Relaxed structures from a DFT study of interstitial H near the interface of pseudomorphic Al0.5Ga0.5N on GaN(0001)

They can include metastable forms and reference structures, such as a clean host or a free molecule. Learned potentials proposed many of the starting structures, and made any amorphous part.

A periodic cell (Al40Ga120HN160, charge +1), relaxed in HSE06:
321
Lattice="12.7344 0 0 0 11.0283 0 0 0 25.6158" pbc="T T T"
N 3.177 1.84 0.68
N 6.365 1.842 0.724
N 9.544 1.84 0.678
N 12.732 1.842 0.724
N 1.586 4.597 0.68
N 4.773 4.599 0.724
N 7.953 4.597 0.678
N 11.14 4.599 0.723
N 3.181 7.357 0.725
N 6.361 7.355 0.679
N 9.549 7.357 0.722
N 12.728 7.354 0.679
N 1.589 10.113 0.723
N 4.769 10.112 0.679
N 7.957 10.114 0.722
N 11.136 10.111 0.678
Ga 1.592 0.925 1.347
Ga 4.766 0.919 1.335
Ga 7.96 0.925 1.347
Ga 11.133 0.919 1.333
Ga 0.001 3.682 1.347
Ga 3.175 3.676 1.334
Ga 6.369 3.682 1.347
Ga 9.542 3.676 1.333
Ga 1.582 6.433 1.334
Ga 4.777 6.439 1.347
Ga 7.95 6.434 1.333
Ga 11.143 6.439 1.346
Ga 3.184 9.197 1.347
Ga 6.358 9.191 1.333
Ga 9.551 9.196 1.346
Ga 12.725 9.19 1.333
N 1.59 0.923 3.301
N 4.77 0.921 3.293
N 7.957 0.923 3.3
N 11.137 0.92 3.292
N 3.178 3.677 3.293
N 6.365 3.68 3.301
N 9.545 3.678 3.292
N 12.733 3.68 3.301
N 1.586 6.434 3.293
N 4.774 6.437 3.301
N 7.954 6.435 3.292
N 11.14 6.437 3.3
N 3.182 9.194 3.301
N 6.362 9.192 3.292
N 9.549 9.194 3.3
N 12.729 9.192 3.292
Ga 3.181 1.841 3.93
Ga 6.363 1.84 3.927
Ga 9.548 1.841 3.929
Ga 12.73 1.84 3.926
Ga 1.589 4.598 3.93
Ga 4.771 4.597 3.927
Ga 7.957 4.598 3.929
Ga 11.138 4.597 3.926
Ga 3.179 7.354 3.926
Ga 6.365 7.355 3.929
Ga 9.546 7.354 3.926
Ga 12.732 7.355 3.929
Ga 1.587 10.111 3.927
Ga 4.773 10.112 3.93
Ga 7.955 10.111 3.926
Ga 11.14 10.112 3.929
N 3.181 1.84 5.89
N 6.364 1.84 5.887
N 9.548 1.84 5.888
N 12.731 1.84 5.887
N 1.589 4.597 5.889
N 4.772 4.597 5.887
N 7.957 4.597 5.888
N 11.139 4.597 5.886
N 3.18 7.353 5.886
N 6.365 7.354 5.888
N 9.548 7.354 5.886
N 12.732 7.354 5.888
N 1.588 10.111 5.887
N 4.773 10.111 5.889
N 7.956 10.111 5.886
N 11.14 10.111 5.888
Ga 1.588 0.92 6.517
Ga 4.773 0.921 6.517
Ga 7.957 0.92 6.515
Ga 11.139 0.92 6.516
Ga 3.181 3.678 6.517
Ga 6.365 3.678 6.515
Ga 9.549 3.678 6.516
Ga 12.73 3.678 6.515
Ga 1.589 6.435 6.516
Ga 4.772 6.435 6.515
Ga 7.957 6.435 6.516
Ga 11.139 6.435 6.516
Ga 3.18 9.191 6.515
Ga 6.365 9.192 6.516
Ga 9.547 9.191 6.516
Ga 12.731 9.192 6.516
N 1.589 0.92 8.482
N 4.774 0.92 8.479
N 7.957 0.919 8.478
N 11.14 0.92 8.476
N 3.181 3.677 8.48
N 6.366 3.678 8.478
N 9.549 3.677 8.477
N 12.731 3.677 8.479
N 1.589 6.435 8.477
N 4.773 6.435 8.479
N 7.957 6.435 8.477
N 11.139 6.434 8.479
N 3.18 9.19 8.478
N 6.366 9.191 8.476
N 9.548 9.191 8.479
N 12.73 9.19 8.476
Ga 3.182 1.839 9.102
Ga 6.367 1.84 9.101
Ga 9.55 1.84 9.103
Ga 12.728 1.839 9.103
Ga 1.588 4.598 9.101
Ga 4.774 4.597 9.102
Ga 7.959 4.598 9.103
Ga 11.139 4.596 9.107
Ga 3.18 7.352 9.105
Ga 6.367 7.354 9.103
Ga 9.547 7.353 9.107
Ga 12.732 7.353 9.104
Ga 1.587 10.106 9.102
Ga 4.774 10.107 9.099
Ga 7.956 10.109 9.106
Ga 11.14 10.11 9.103
N 3.185 1.838 11.072
N 6.368 1.84 11.068
N 9.552 1.841 11.065
N 12.726 1.838 11.069
N 1.59 4.598 11.065
N 4.775 4.597 11.069
N 7.961 4.598 11.065
N 11.14 4.594 11.072
N -0.001 7.353 11.066
N 3.179 7.351 11.071
N 6.369 7.354 11.066
N 9.547 7.351 11.071
N 1.585 10.103 11.067
N 4.776 10.106 11.062
N 7.955 10.109 11.071
N 11.142 10.111 11.066
Ga 1.582 0.913 11.672
Ga 4.782 0.912 11.676
Ga 7.963 0.92 11.688
Ga 11.136 0.917 11.699
Ga -0.001 3.678 11.691
Ga 3.181 3.684 11.684
Ga 6.371 3.681 11.686
Ga 9.548 3.676 11.702
Ga 1.586 6.435 11.7
Ga 4.777 6.438 11.688
Ga 7.956 6.433 11.702
Ga 11.141 6.434 11.692
Ga 3.182 9.19 11.687
Ga 6.365 9.188 11.699
Ga 9.55 9.191 11.691
Ga 12.726 9.187 11.7
N 1.618 0.929 13.636
N 6.399 3.697 13.65
N 4.761 0.894 13.662
N 7.99 0.939 13.65
N 11.109 0.9 13.675
N 0.035 3.691 13.657
N 3.158 3.657 13.665
N 9.521 3.66 13.675
N 1.561 6.417 13.676
N 7.927 6.418 13.675
N 11.17 6.449 13.651
N 4.805 6.453 13.65
N 3.211 9.209 13.651
N 6.334 9.175 13.675
N 9.577 9.209 13.651
N 12.699 9.171 13.675
Al 3.203 1.819 14.126
Ga 6.378 1.846 14.247
Al 9.549 1.841 14.249
Al 1.593 4.601 14.241
Al 12.728 7.349 14.249
Al 6.368 7.354 14.248
Al 4.773 10.104 14.238
Ga 12.728 1.833 14.254
Ga 4.782 4.602 14.252
Al 7.962 4.599 14.25
Ga 11.144 4.597 14.265
Ga 3.185 7.354 14.262
Ga 9.552 7.354 14.265
Ga 1.587 10.103 14.257
Ga 7.96 10.112 14.261
Al 11.136 10.107 14.251
H 2.187 2.445 15.833
N 9.511 1.826 16.149
N 3.015 1.879 16.088
N 12.695 7.324 16.149
N 6.336 7.35 16.148
N 4.719 10.114 16.145
N 0.032 1.847 16.229
N 6.377 1.868 16.218
N 1.577 4.564 16.155
N 4.828 4.638 16.221
N 7.929 4.583 16.15
N 11.175 4.609 16.227
N 3.212 7.369 16.226
N 9.577 7.372 16.226
N 1.605 10.098 16.225
N 7.979 10.136 16.225
N 11.103 10.092 16.151
Al 1.514 0.83 16.847
Ga 4.851 0.875 16.827
Al 7.969 0.927 16.791
Ga 11.115 0.912 16.797
Al 6.386 3.697 16.797
Ga 9.543 3.677 16.798
Al 12.732 3.68 16.804
Ga 1.573 6.44 16.798
Ga 7.951 6.436 16.798
Al 11.14 6.433 16.793
Al 4.792 6.465 16.794
Al 3.175 9.185 16.797
Ga 6.362 9.189 16.797
Al 9.548 9.195 16.792
Ga 12.701 9.165 16.8
Ga 3.23 3.819 16.877
N 1.615 0.931 18.704
N 4.723 0.915 18.739
N 7.98 0.947 18.682
N 0.033 3.697 18.692
N 6.397 3.703 18.687
N 4.806 6.459 18.687
N 11.171 6.454 18.686
N 3.209 9.212 18.687
N 9.575 9.216 18.685
N 11.103 0.904 18.754
N 3.156 3.671 18.78
N 9.515 3.662 18.755
N 1.555 6.416 18.754
N 7.921 6.422 18.755
N 6.324 9.183 18.751
N 12.694 9.171 18.756
Al 3.161 1.84 19.34
Al 9.537 1.841 19.33
Ga 12.725 1.848 19.344
Ga 6.377 1.858 19.34
Al 1.571 4.602 19.346
Al 7.954 4.601 19.332
Ga 11.144 4.605 19.335
Al 12.719 7.349 19.333
Ga 3.187 7.357 19.336
Al 6.359 7.358 19.332
Ga 9.554 7.362 19.331
Al 4.757 10.102 19.335
Ga 7.962 10.12 19.331
Al 11.127 10.108 19.331
Ga 4.8 4.618 19.359
Ga 1.59 10.099 19.351
N 3.142 1.823 21.22
N 9.508 1.821 21.218
N 1.552 4.579 21.227
N 7.919 4.579 21.219
N 6.327 7.339 21.219
N 12.695 7.334 21.221
N 4.733 10.098 21.217
N 11.101 10.093 21.219
N 0.024 1.859 21.293
N 6.388 1.86 21.288
N 4.804 4.619 21.301
N 11.168 4.616 21.29
N 3.209 7.374 21.29
N 9.576 7.374 21.288
N 1.615 10.128 21.297
N 7.983 10.132 21.286
Al 1.589 0.925 21.87
Ga 4.758 0.918 21.871
Al 7.959 0.926 21.865
Ga 11.123 0.915 21.866
Ga 3.168 3.676 21.872
Al 6.371 3.685 21.872
Ga 9.535 3.674 21.865
Al 12.732 3.683 21.87
Ga 1.576 6.433 21.87
Al 4.777 6.446 21.872
Ga 7.944 6.433 21.864
Al 11.142 6.44 21.865
Al 3.184 9.197 21.87
Ga 6.352 9.191 21.865
Al 9.55 9.197 21.864
Ga 12.714 9.185 21.869
N 1.622 0.943 23.758
N 4.736 0.904 23.82
N 7.988 0.944 23.755
N 11.103 0.903 23.819
N 0.03 3.7 23.759
N 3.146 3.66 23.821
N 6.399 3.7 23.759
N 9.512 3.66 23.818
N 1.554 6.418 23.821
N 7.92 6.418 23.817
N 4.806 6.459 23.76
N 11.173 6.457 23.756
N 3.215 9.214 23.758
N 6.328 9.176 23.817
N 9.58 9.215 23.755
N 12.695 9.174 23.82
Ga 0 1.845 24.392
Al 3.174 1.84 24.402
Ga 6.369 1.845 24.393
Al 9.542 1.84 24.398
Al 1.583 4.597 24.401
Ga 4.777 4.603 24.392
Al 7.952 4.597 24.399
Ga 11.143 4.602 24.391
Ga 3.185 7.359 24.393
Al 6.36 7.355 24.399
Ga 9.552 7.359 24.389
Al 12.725 7.353 24.4
Ga 1.592 10.116 24.392
Al 4.767 10.111 24.401
Ga 7.96 10.117 24.39
Al 11.133 10.11 24.399

A periodic cell (Al40Ga120HN160, net moment 1 μB), relaxed in HSE06:
321
Lattice="12.7344 0 0 0 11.0283 0 0 0 25.6158" pbc="T T T"
N 0 1.841 0.722
N 3.18 1.839 0.677
N 6.367 1.841 0.722
N 9.547 1.839 0.677
N 1.588 4.596 0.677
N 4.776 4.598 0.722
N 7.955 4.596 0.678
N 11.143 4.598 0.722
N 3.184 7.355 0.722
N 6.364 7.353 0.677
N 9.551 7.355 0.722
N 12.731 7.353 0.677
N 1.592 10.112 0.722
N 4.772 10.11 0.677
N 7.959 10.112 0.722
N 11.139 10.11 0.677
Ga 1.595 0.924 1.343
Ga 4.769 0.918 1.33
Ga 7.962 0.924 1.343
Ga 11.136 0.918 1.33
Ga 0.003 3.681 1.343
Ga 3.177 3.675 1.33
Ga 6.37 3.681 1.343
Ga 9.544 3.675 1.33
Ga 1.585 6.432 1.33
Ga 4.779 6.438 1.343
Ga 7.952 6.432 1.33
Ga 11.146 6.438 1.343
Ga 3.187 9.195 1.343
Ga 6.361 9.189 1.33
Ga 9.554 9.195 1.344
Ga 12.727 9.189 1.33
N 1.591 0.922 3.299
N 4.771 0.919 3.291
N 7.959 0.922 3.299
N 11.139 0.919 3.291
N 0 3.679 3.299
N 3.18 3.677 3.291
N 6.367 3.679 3.299
N 9.547 3.677 3.291
N 1.588 6.434 3.29
N 4.775 6.436 3.299
N 7.955 6.434 3.291
N 11.142 6.436 3.299
N 3.183 9.193 3.299
N 6.363 9.191 3.291
N 9.55 9.193 3.299
N 12.73 9.191 3.291
Ga 3.183 1.84 3.929
Ga 6.364 1.839 3.926
Ga 9.55 1.84 3.929
Ga 12.731 1.839 3.926
Ga 1.591 4.597 3.929
Ga 4.773 4.596 3.926
Ga 7.958 4.597 3.929
Ga 11.139 4.596 3.926
Ga -0.001 7.354 3.929
Ga 3.181 7.353 3.926
Ga 6.366 7.354 3.93
Ga 9.548 7.353 3.926
Ga 1.589 10.11 3.926
Ga 4.774 10.111 3.929
Ga 7.956 10.11 3.927
Ga 11.141 10.111 3.929
N 3.182 1.839 5.887
N 6.365 1.839 5.885
N 9.549 1.839 5.887
N 12.731 1.839 5.885
N 1.59 4.597 5.887
N 4.773 4.597 5.885
N 7.957 4.597 5.887
N 11.14 4.596 5.885
N 3.181 7.353 5.885
N 6.366 7.354 5.887
N 9.548 7.354 5.886
N 12.732 7.354 5.886
N 1.589 10.11 5.885
N 4.774 10.111 5.887
N 7.956 10.111 5.886
N 11.14 10.111 5.887
Ga 1.589 0.92 6.518
Ga 4.774 0.92 6.519
Ga 7.956 0.92 6.52
Ga 11.14 0.92 6.519
Ga 3.182 3.678 6.518
Ga 6.365 3.677 6.519
Ga 9.548 3.678 6.519
Ga 12.731 3.677 6.518
Ga 1.59 6.435 6.519
Ga 4.773 6.435 6.519
Ga 7.957 6.435 6.52
Ga 11.14 6.435 6.519
Ga 3.181 9.191 6.519
Ga 6.365 9.192 6.521
Ga 9.548 9.191 6.52
Ga 12.732 9.191 6.519
N 1.589 0.919 8.478
N 4.774 0.92 8.476
N 7.955 0.92 8.48
N 11.139 0.92 8.476
N 3.182 3.678 8.476
N 6.365 3.676 8.478
N 9.547 3.677 8.476
N 12.731 3.677 8.478
N 1.589 6.435 8.476
N 4.773 6.436 8.478
N 7.956 6.435 8.477
N 11.139 6.435 8.478
N 3.182 9.19 8.479
N 6.365 9.192 8.478
N 9.547 9.192 8.48
N 12.731 9.19 8.476
Ga 3.182 1.839 9.107
Ga 6.363 1.839 9.114
Ga 9.549 1.84 9.111
Ga 12.73 1.838 9.11
Ga 1.59 4.598 9.107
Ga 4.774 4.597 9.108
Ga 7.957 4.597 9.11
Ga 11.137 4.597 9.109
Ga 3.18 7.352 9.113
Ga 6.366 7.355 9.111
Ga 9.547 7.353 9.113
Ga 12.733 7.353 9.111
Ga 1.588 10.107 9.11
Ga 4.774 10.111 9.111
Ga 7.955 10.11 9.114
Ga 11.141 10.111 9.111
N 3.183 1.84 11.063
N 6.361 1.838 11.075
N 9.55 1.84 11.068
N 12.728 1.837 11.069
N 1.591 4.597 11.062
N 4.776 4.598 11.066
N 7.959 4.598 11.067
N 11.133 4.597 11.067
N 3.178 7.35 11.074
N 0 7.352 11.068
N 6.367 7.356 11.068
N 9.545 7.353 11.074
N 1.586 10.103 11.068
N 4.774 10.112 11.069
N 7.954 10.11 11.074
N 11.142 10.111 11.068
Ga 1.59 0.916 11.688
Ga 4.767 0.92 11.714
Ga 7.957 0.922 11.701
Ga 11.137 0.918 11.71
Ga 3.184 3.679 11.696
Ga 6.367 3.679 11.699
Ga 9.545 3.676 11.71
Ga 12.73 3.68 11.688
Ga 1.587 6.429 11.714
Ga 4.776 6.436 11.699
Ga 7.954 6.434 11.711
Ga 11.141 6.435 11.7
Ga 3.182 9.191 11.7
Ga 6.362 9.191 11.712
Ga 9.549 9.193 11.7
Ga 12.729 9.188 11.71
N 1.618 0.915 13.636
N 0.008 3.704 13.636
N 4.736 0.906 13.682
N 7.985 0.939 13.656
N 11.108 0.902 13.679
N 3.177 3.675 13.655
N 6.4 3.695 13.655
N 9.515 3.66 13.678
N 1.559 6.409 13.682
N 7.926 6.418 13.679
N 4.807 6.456 13.655
N 11.168 6.454 13.655
N 3.213 9.204 13.656
N 6.334 9.177 13.68
N 9.578 9.211 13.656
N 12.7 9.169 13.679
Ga 0.003 1.842 14.266
Al 3.165 1.848 14.26
Ga 6.363 1.841 14.273
Al 9.546 1.839 14.26
Al 1.59 4.577 14.26
Ga 4.786 4.604 14.27
Al 7.956 4.596 14.26
Ga 11.136 4.601 14.271
Al 12.731 7.348 14.26
Ga 3.183 7.35 14.274
Al 6.365 7.356 14.26
Ga 9.55 7.357 14.274
Ga 1.591 10.103 14.271
Al 4.77 10.112 14.26
Ga 7.959 10.114 14.274
Al 11.139 10.109 14.26
H 1.625 2.779 15.135
N 0.011 1.848 16.247
N 3.166 1.814 16.177
N 9.514 1.821 16.157
N 6.397 1.857 16.233
N 1.56 4.596 16.177
N 4.806 4.615 16.232
N 7.926 4.578 16.158
N 11.169 4.614 16.232
N 6.335 7.335 16.158
N 12.699 7.338 16.159
N 3.213 7.374 16.234
N 9.577 7.37 16.233
N 1.619 10.127 16.232
N 4.744 10.09 16.158
N 7.986 10.127 16.234
N 11.105 10.09 16.157
Al 1.594 0.918 16.805
Ga 4.78 0.907 16.809
Al 7.963 0.924 16.797
Ga 11.119 0.908 16.807
Ga 3.183 3.679 16.814
Al 6.373 3.681 16.797
Ga 9.54 3.672 16.801
Al 12.732 3.683 16.805
Ga 1.581 6.448 16.809
Al 4.78 6.44 16.798
Ga 7.949 6.429 16.801
Al 11.146 6.439 16.797
Al 3.189 9.197 16.797
Ga 6.358 9.185 16.802
Al 9.553 9.193 16.797
Ga 12.721 9.189 16.802
N 1.624 0.94 18.697
N 7.992 0.94 18.693
N 0.032 3.698 18.697
N 6.4 3.698 18.693
N 4.808 6.455 18.693
N 11.175 6.455 18.693
N 3.217 9.213 18.693
N 9.583 9.211 18.692
N 4.746 0.901 18.767
N 11.106 0.901 18.766
N 3.153 3.661 18.768
N 9.518 3.659 18.762
N 1.559 6.421 18.767
N 7.926 6.416 18.761
N 6.335 9.173 18.762
N 12.7 9.175 18.762
Ga 0.005 1.844 19.332
Al 3.178 1.836 19.332
Ga 6.376 1.845 19.334
Al 9.542 1.837 19.332
Al 1.584 4.596 19.332
Ga 4.785 4.604 19.335
Al 7.952 4.594 19.33
Ga 11.148 4.603 19.333
Ga 3.192 7.361 19.334
Al 6.361 7.351 19.331
Ga 9.557 7.359 19.331
Al 12.726 7.352 19.333
Ga 1.599 10.114 19.333
Al 4.769 10.106 19.333
Ga 7.966 10.116 19.331
Al 11.134 10.106 19.332
N 3.148 1.819 21.224
N 9.514 1.82 21.224
N 1.555 4.577 21.224
N 7.923 4.577 21.223
N 6.331 7.334 21.223
N 12.697 7.334 21.225
N 4.739 10.09 21.225
N 11.106 10.09 21.224
N 0.029 1.857 21.293
N 6.397 1.858 21.294
N 4.805 4.615 21.294
N 11.171 4.615 21.294
N 3.213 7.372 21.294
N 9.579 7.372 21.292
N 1.621 10.128 21.294
N 7.988 10.129 21.293
Al 1.596 0.924 21.862
Ga 4.764 0.915 21.861
Al 7.963 0.924 21.863
Ga 11.131 0.915 21.861
Al 0.004 3.681 21.862
Ga 3.172 3.672 21.861
Al 6.372 3.681 21.864
Ga 9.539 3.672 21.862
Ga 1.58 6.43 21.861
Al 4.78 6.439 21.864
Ga 7.948 6.429 21.861
Al 11.146 6.438 21.863
Al 3.188 9.195 21.864
Ga 6.356 9.186 21.861
Al 9.554 9.195 21.863
Ga 12.723 9.187 21.862
N 1.625 0.941 23.757
N 4.74 0.901 23.82
N 7.993 0.941 23.758
N 11.107 0.901 23.819
N 0.034 3.698 23.757
N 3.148 3.659 23.819
N 6.401 3.699 23.758
N 9.515 3.659 23.82
N 1.556 6.416 23.819
N 7.924 6.415 23.819
N 4.809 6.456 23.758
N 11.176 6.456 23.758
N 3.217 9.213 23.758
N 6.332 9.172 23.82
N 9.584 9.212 23.757
N 12.699 9.173 23.82
Ga 0.004 1.843 24.386
Al 3.179 1.838 24.394
Ga 6.371 1.843 24.386
Al 9.546 1.838 24.395
Al 1.587 4.595 24.394
Ga 4.779 4.6 24.386
Al 7.954 4.595 24.395
Ga 11.147 4.6 24.386
Ga 3.188 7.357 24.386
Al 6.362 7.352 24.395
Ga 9.555 7.357 24.386
Al 12.729 7.352 24.395
Ga 1.596 10.114 24.386
Al 4.771 10.109 24.395
Ga 7.963 10.114 24.386
Al 11.137 10.109 24.395

A periodic cell (Al40Ga120HN160, charge -1), relaxed in HSE06:
321
Lattice="12.7344 0 0 0 11.0283 0 0 0 25.6158" pbc="T T T"
N 0 1.841 0.72
N 3.18 1.839 0.675
N 6.368 1.841 0.721
N 9.547 1.839 0.677
N 1.588 4.596 0.675
N 4.776 4.598 0.721
N 7.956 4.596 0.677
N 11.143 4.598 0.721
N 3.184 7.355 0.721
N 6.364 7.353 0.677
N 9.551 7.356 0.722
N 12.73 7.353 0.676
N 1.592 10.112 0.721
N 4.772 10.11 0.676
N 7.96 10.112 0.722
N 11.138 10.11 0.677
Ga 1.595 0.924 1.341
Ga 4.769 0.918 1.328
Ga 7.962 0.924 1.343
Ga 11.136 0.918 1.328
Ga 0.003 3.681 1.341
Ga 3.177 3.675 1.327
Ga 6.37 3.681 1.342
Ga 9.544 3.675 1.329
Ga 1.585 6.432 1.327
Ga 4.779 6.438 1.342
Ga 7.953 6.433 1.33
Ga 11.146 6.438 1.342
Ga 3.187 9.195 1.341
Ga 6.361 9.19 1.33
Ga 9.554 9.195 1.343
Ga 12.728 9.189 1.328
N 1.592 0.921 3.296
N 4.772 0.919 3.288
N 7.959 0.921 3.297
N 11.138 0.919 3.288
N -0.001 3.679 3.295
N 3.18 3.677 3.287
N 6.367 3.679 3.296
N 9.547 3.676 3.288
N 1.588 6.434 3.286
N 4.776 6.436 3.296
N 7.955 6.434 3.289
N 11.142 6.436 3.296
N 3.184 9.193 3.296
N 6.364 9.191 3.289
N 9.55 9.193 3.298
N 12.73 9.191 3.288
Ga 3.183 1.84 3.928
Ga 6.365 1.839 3.926
Ga 9.549 1.84 3.93
Ga 12.731 1.839 3.925
Ga 1.591 4.598 3.928
Ga 4.773 4.597 3.926
Ga 7.958 4.598 3.93
Ga 11.139 4.596 3.926
Ga -0.001 7.354 3.928
Ga 3.181 7.354 3.925
Ga 6.367 7.355 3.931
Ga 9.548 7.354 3.928
Ga 1.589 10.11 3.926
Ga 4.775 10.111 3.93
Ga 7.956 10.111 3.929
Ga 11.141 10.111 3.93
N 3.182 1.839 5.882
N 6.365 1.838 5.882
N 9.548 1.839 5.884
N 12.731 1.838 5.88
N 1.59 4.597 5.881
N 4.775 4.598 5.881
N 7.957 4.598 5.884
N 11.139 4.597 5.882
N 3.181 7.354 5.879
N 6.367 7.356 5.886
N 9.548 7.355 5.884
N 12.732 7.353 5.881
N 1.589 10.108 5.882
N 4.774 10.111 5.884
N 7.956 10.112 5.886
N 11.14 10.11 5.884
Ga 1.589 0.919 6.519
Ga 4.774 0.92 6.522
Ga 7.956 0.921 6.527
Ga 11.139 0.92 6.522
Ga 3.182 3.678 6.518
Ga 6.366 3.676 6.52
Ga 9.548 3.677 6.521
Ga 12.731 3.677 6.518
Ga 1.59 6.436 6.52
Ga 4.773 6.437 6.52
Ga 7.957 6.436 6.524
Ga 11.14 6.436 6.521
Ga 3.183 9.19 6.523
Ga 6.365 9.194 6.527
Ga 9.548 9.193 6.526
Ga 12.731 9.19 6.523
N 1.588 0.916 8.471
N 4.774 0.919 8.472
N 7.955 0.922 8.483
N 11.137 0.918 8.473
N 3.184 3.679 8.467
N 6.369 3.674 8.473
N 9.545 3.675 8.472
N 12.729 3.677 8.47
N 1.59 6.436 8.47
N 4.774 6.44 8.473
N 7.957 6.436 8.477
N 11.139 6.438 8.474
N 3.185 9.188 8.476
N 6.364 9.195 8.48
N 9.547 9.194 8.482
N 12.728 9.187 8.474
Ga 3.182 1.839 9.108
Ga 6.36 1.838 9.126
Ga 9.55 1.839 9.121
Ga 12.729 1.837 9.111
Ga 1.591 4.597 9.107
Ga 4.779 4.6 9.104
Ga 7.958 4.597 9.115
Ga 11.134 4.598 9.107
Ga 3.178 7.349 9.124
Ga 0.001 7.35 9.121
Ga 6.365 7.357 9.118
Ga 9.548 7.355 9.121
Ga 1.588 10.102 9.11
Ga 4.771 10.114 9.124
Ga 7.955 10.113 9.124
Ga 11.143 10.112 9.122
N 3.179 1.841 11.05
N 1.592 4.592 11.049
N 4.791 4.607 11.046
N 6.354 1.837 11.081
N 9.552 1.84 11.074
N 12.728 1.835 11.057
N 7.96 4.602 11.067
N 11.123 4.602 11.052
N 0.004 7.343 11.073
N 3.175 7.342 11.078
N 6.369 7.364 11.07
N 9.545 7.358 11.076
N 1.586 10.088 11.054
N 4.769 10.117 11.077
N 7.953 10.114 11.079
N 11.146 10.113 11.074
Ga 1.59 0.904 11.682
Ga 4.749 0.93 11.747
Ga 7.955 0.927 11.714
Ga 11.149 0.924 11.739
Ga 3.198 3.686 11.687
Ga 6.368 3.681 11.705
Ga 9.546 3.677 11.717
Ga 12.722 3.683 11.681
Ga 1.587 6.407 11.746
Ga 4.778 6.437 11.706
Ga 7.954 6.437 11.718
Ga 11.141 6.434 11.706
Ga 3.179 9.183 11.711
Ga 6.358 9.2 11.723
Ga 9.552 9.199 11.711
Ga 12.732 9.18 11.72
N 1.611 0.851 13.598
N 3.247 3.713 13.605
N 12.689 3.727 13.597
N 4.699 0.925 13.706
N 7.98 0.947 13.665
N 11.125 0.91 13.696
N 6.415 3.698 13.656
N 9.506 3.661 13.681
N 1.559 6.362 13.705
N 7.927 6.425 13.685
N 4.82 6.469 13.656
N 11.158 6.46 13.659
N 12.696 9.146 13.684
N 3.215 9.182 13.663
N 6.332 9.191 13.688
N 9.577 9.219 13.663
Ga 6.339 1.842 14.277
Al 9.558 1.838 14.264
Ga 0.091 1.89 14.302
Al 3.048 1.923 14.309
Al 1.598 4.437 14.309
Ga 4.802 4.613 14.262
Al 7.958 4.598 14.265
Ga 11.127 4.604 14.266
Al 0.006 7.322 14.268
Ga 3.172 7.323 14.278
Al 6.365 7.368 14.265
Ga 9.552 7.366 14.278
Ga 1.591 10.084 14.266
Al 4.753 10.128 14.267
Ga 7.958 10.124 14.279
Al 11.149 10.119 14.265
H 1.627 2.777 14.909
N 3.19 1.799 16.227
N 9.512 1.822 16.165
N 6.402 1.858 16.242
N 1.559 4.624 16.226
N 4.805 4.615 16.235
N 7.927 4.58 16.165
N 11.171 4.613 16.236
N 6.336 7.335 16.165
N 12.697 7.341 16.169
N 3.216 7.378 16.244
N 9.577 7.37 16.241
N 1.619 10.129 16.237
N 4.748 10.088 16.168
N 7.987 10.128 16.242
N 11.103 10.087 16.166
N 12.729 1.837 16.285
Al 1.596 0.93 16.807
Ga 4.782 0.908 16.817
Al 7.963 0.927 16.798
Ga 11.121 0.909 16.81
Al 0.011 3.677 16.808
Ga 3.167 3.669 16.811
Al 6.369 3.681 16.797
Ga 9.544 3.672 16.8
Ga 1.583 6.449 16.817
Al 4.778 6.437 16.797
Ga 7.949 6.429 16.801
Al 11.149 6.436 16.798
Al 3.189 9.199 16.797
Ga 6.357 9.185 16.802
Al 9.554 9.193 16.799
Ga 12.723 9.191 16.799
N 1.624 0.938 18.71
N 7.992 0.94 18.699
N 0.03 3.699 18.71
N 6.401 3.698 18.698
N 4.809 6.456 18.698
N 11.175 6.455 18.699
N 3.219 9.215 18.7
N 9.582 9.21 18.699
N 4.755 0.897 18.786
N 11.1 0.897 18.78
N 3.155 3.662 18.781
N 9.518 3.659 18.768
N 1.56 6.431 18.786
N 7.927 6.416 18.767
N 6.336 9.172 18.769
N 12.699 9.176 18.769
Ga 0.003 1.842 19.328
Al 3.182 1.835 19.327
Ga 6.377 1.845 19.335
Al 9.542 1.836 19.334
Al 1.586 4.599 19.328
Ga 4.783 4.603 19.331
Al 7.953 4.593 19.329
Ga 11.149 4.602 19.332
Al 6.361 7.35 19.33
Ga 3.193 7.363 19.334
Ga 9.558 7.357 19.329
Al 12.727 7.355 19.334
Ga 1.598 10.115 19.331
Al 4.772 10.106 19.335
Ga 7.966 10.116 19.33
Al 11.134 10.107 19.334
N 3.149 1.819 21.228
N 9.513 1.821 21.23
N 1.556 4.578 21.228
N 7.923 4.577 21.226
N 6.332 7.333 21.227
N 12.695 7.335 21.231
N 4.74 10.088 21.232
N 11.105 10.089 21.23
N 0.028 1.857 21.298
N 6.399 1.859 21.301
N 4.807 4.616 21.299
N 11.17 4.616 21.299
N 3.216 7.373 21.301
N 9.579 7.372 21.296
N 1.621 10.127 21.299
N 7.988 10.129 21.297
Al 1.596 0.924 21.858
Ga 4.765 0.915 21.857
Al 7.963 0.924 21.863
Ga 11.131 0.915 21.858
Al 0.004 3.681 21.858
Ga 3.173 3.672 21.855
Al 6.372 3.682 21.862
Ga 9.539 3.673 21.86
Ga 1.581 6.43 21.856
Al 4.78 6.438 21.862
Ga 7.948 6.429 21.858
Al 11.145 6.438 21.862
Al 3.188 9.195 21.864
Ga 6.357 9.186 21.86
Al 9.554 9.195 21.862
Ga 12.723 9.187 21.861
N 1.626 0.942 23.757
N 4.741 0.901 23.82
N 7.993 0.941 23.76
N 11.107 0.901 23.821
N 0.034 3.699 23.757
N 3.149 3.659 23.819
N 6.402 3.699 23.76
N 9.515 3.659 23.822
N 1.557 6.416 23.82
N 7.924 6.415 23.821
N 4.81 6.456 23.759
N 11.176 6.456 23.759
N 3.218 9.213 23.761
N 6.333 9.172 23.822
N 9.584 9.212 23.759
N 12.699 9.173 23.822
Ga 0.004 1.843 24.382
Al 3.179 1.838 24.391
Ga 6.371 1.843 24.383
Al 9.546 1.838 24.393
Al 1.587 4.595 24.39
Ga 4.779 4.6 24.383
Al 7.954 4.595 24.394
Ga 11.147 4.6 24.383
Ga 3.188 7.357 24.383
Al 6.363 7.352 24.393
Ga 9.555 7.357 24.384
Al 12.73 7.352 24.392
Ga 1.596 10.115 24.383
Al 4.771 10.11 24.392
Ga 7.963 10.114 24.385
Al 11.137 10.109 24.393
